Simulation summary

Within PBE0, cubic perovskite strontium zirconium oxide is found to have a magnetic moment of 0.00 μB per atom.
Within r2SCAN+rVV10, CaHgCd$_{2}$Se$_{4}$ (I$\bar{4}$2m) is found to have a magnetic moment of 0.00 μB per atom.
Within DFT-r2SCAN, Mg6Cd3Tl (P21/m) is found to have a magnetic moment of 0.00 μB per atom.
Within r2SCAN+rVV10, claudetite II (As2O3) (P21/c) is found to have a magnetic moment of 0.00 μB per atom.
Within DFT-HSE06, Mg3HgO4 (Pmn21) is found to have a magnetic moment of 0.00 μB per atom.
Ca2Pd2Bi (P4/mbm) was studied in DFT-r2SCAN, where its magnetic moment equals 0.00 μB per atom.
Within DFT-r2SCAN, La5Cu2Au3Al15 (I4mm) is found to have a magnetic moment of 0.00 μB per atom.
Ga2C4As2N2H16Se7 (C2/c) was studied in r2SCAN+rVV10, where its magnetic moment equals 0.00 μB per atom.
cubic double perovskite barium zinc tungstate was studied in r2SCAN+U, where its magnetic moment equals 0.00 μB per atom.
Within DFT-PBEsol, antiperovskite Er3TlC (Pm-3m) (remark: 4f moments left out) is found to have a magnetic moment of 0.00 μB per atom.
Gd3BiO3 (C2/m) was studied in DFT-r2SCAN, where its magnetic moment equals 0.00 μB per atom.
KO₁₂Sb₃Zn₄ (#146) was studied in DFT-HSE06, where its magnetic moment equals 0.00 μB per atom.
ZnPdF6 (R-3) was studied in DFT-r2SCAN, where its magnetic moment equals 0.00 μB per atom.
Within DFT-r2SCAN, Sr$_{2}$Ni$_{3}$ (Cmce) is found to have a magnetic moment of 0.00 μB per atom.
HgIn$_{2}$Te$_{2}$ (P2$_{1}$/m) was studied in r2SCAN+rVV10, where its magnetic moment equals 0.00 μB per atom.
Cu$_{2}$CdSnTe$_{2}$S$_{2}$ (Fmm2) was studied in r2SCAN+rVV10, where its magnetic moment equals 0.00 μB per atom.